Simulation summary

| formula | symmetry | system | theory | remark | result |
|---|---|---|---|---|---|
| monoclinic Hf4Ir3Au | Pm, no. 6 | - | HSE06 | - | volume 18.3 Å³ per atom |
| PtAgNi2Al4 | Amm2 | - | MACE-MPA-0 (machine-learned potential) | without LO-TO splitting | highest zone-center phonon 362 cm⁻¹ |
| tetragonal Na2HCl | P4/mmm, no. 123 | - | rVV10 | - | elastic Debye temperature 379.4 K |
| epsilon-titanium monoxide | - | - | TASK | - | calculated band gap 0.00 eV |
| triclinic C17Fe5NiO16 | P-1, no. 2 | - | BEEF-vdW | doubtful: it includes the strain energy of another functional's geometry | formation energy -0.70 eV per atom |
| orthorhombic ordered Al2Te0.75Se0.25 | Amm2, no. 38 | - | PBEsol | - | lowest optical phonon at the zone centre (negative if imaginary) -144.9 cm⁻¹ |
| Fe2In3 | P-3m1 | +2% biaxial strain in the (0001) plane, other dimensions held | AM05 | - | magnetic moment 0.88 μB per atom |
| orthorhombic La2NiSb | Pnma, no. 62 | under uniaxial strain of +2% in the [001] direction | r2SCAN | - | density of states within about 0.4 eV of the Fermi level 0.752 states/eV per atom; energy relative to the unstrained cell 1.709 meV/atom; uniaxial stress, positive in tension 0.936 GPa |
| rhombohedral Ir2Pt3Cu2 | R3m, no. 160 | - | PET-OMat-S (machine-learned potential) | - | elastic constant C44 71.98 GPa; Poisson's ratio (Hill average) 0.333; longitudinal speed of sound in a polycrystal 4.347 km/s; transverse speed of sound in a polycrystal 2.174 km/s; elastic Debye temperature 298.7 K |
| rhombohedral chromium hexafluoride | R-3, no. 148 | under 6 GPa pressure | rev-vdW-DF2 | - | volume 10.5 Å³ per atom |
| tetragonal ScPt6Ag | P4/mmm, no. 123 | - | r2SCAN+SOC | - | formation energy -0.53 eV per atom |
| PtPd2In | P4/mmm | - | HSE06 | doubtful: it includes the strain energy of another functional's geometry | formation energy -0.58 eV per atom |
| Ti2VSSe5 | P3m1 | - | rev-vdW-DF2 | - | density of states within about 0.2 eV of the Fermi level 0.411 states/eV per atom; spin polarisation near the Fermi level 26.97 %; largest spin moment on one atom 1.079 μB |
| C6H6Se4 | P21 | at 1.5 GPa | rVV10 | - | electron effective mass 1.82 electron masses |
| VB4 | Immm | on the lattice of NbB4 | N12 | - | density of states within about 0.2 eV of the Fermi level 0.369 states/eV per atom |
| La2Ni3ZnSb4 | P-4m2 | -0.5% uniaxial strain along [110] | PBEsol | - | energy relative to the unstrained cell 0.205 meV/atom; uniaxial stress, positive in tension -0.379 GPa |
| rhombohedral RbBrCl2 | R-3m, no. 166 | (0001) biaxial strain, ε = -1% | RS-DDH | - | calculated smallest direct gap 5.280 eV |
| rhombohedral Pd2CuSn4 | R-3m, no. 166 | - | PET-MAD-S 1.6 (machine-learned potential) | without LO-TO splitting | highest zone-center phonon 202 cm⁻¹ |
| tetragonal AgAlZrSe4 | I-4, no. 82 | - | SCAN | - | hole mass (harmonic mean over directions) 1.271 m_e |
| monoclinic SnMoS4 | P2/m, no. 10 | - | LDA | - | formation energy -0.56 eV per atom |
| SrPtF6 | Fm-3m | +4.5% biaxial strain in the (001) plane | vdW-DF3-opt1 | - | calculated band gap 2.46 eV |
| cubic Mg3CuN | Pm-3m, no. 221 | - | PET-OMat-S (machine-learned potential) | - | shear modulus (Hill average) 50.66 GPa; Young's modulus (Hill average) 123.5 GPa; elastic constant C11 138.9 GPa; elastic constant C12 40.48 GPa; elastic constant C44 51.65 GPa; Poisson's ratio (Hill average) 0.219 |
| tetragonal Cs2CuBrCl6 | I4/mmm, no. 139 | [001]–[100] shear strain: +3% | CAM-B3LYP | - | calculated band gap 4.17 eV |
| trigonal Au3Ag4Cu2In3 | P3m1, no. 156 | - | r2SCAN | - | calculated band gap 0.00 eV |
| rhombohedral Hf3TaC2N2 | R-3m, no. 166 | - | MS-B86bl | doubtful: the k-mesh, or the interpolation on it, may be too coarse | density of states within about 0.2 eV of the Fermi level 0.271 states/eV per atom |
| monoclinic ordered Sr0.5Ca0.5AgO2 | C2/c, no. 15 | - | PBEsol+D3(BJ) | - | hole mass (harmonic mean over directions) 0.894 m_e |
| rhombohedral Lu3MnFeSb3O14 | R-3m, no. 166 | at the lattice parameters of La3MnFeSb3O14 | PBEsol+DMFT | - | largest lasting moment of a d shell in the paramagnet 4.861 μB; largest instantaneous moment of a d shell 4.875 μB |
| tetragonal Zr2MoSb | P4/mmm, no. 123 | - | PET-OMat-S (machine-learned potential) | - | bulk modulus 125 GPa |
| monoclinic MgAgZn2Se4 | C2, no. 5 | - | SevenNet-l3i5 (machine-learned potential) | - | volume 25.2 Å³ per atom |
| trigonal ordered AlP0.5As0.375Sb0.125 | P3m1, no. 156 | - | TASK | - | electron effective mass 0.39 electron masses |
| monoclinic RhSeSO8 | Cm, no. 8 | under 2 GPa pressure | rev-vdW-DF2 | - | magnetic moment 0.09 μB per atom |
| rhombohedral Y6MoO12 | R-3, no. 148 | - | r2SCAN | doubtful | hole mass (harmonic mean over directions) 2.179 m_e |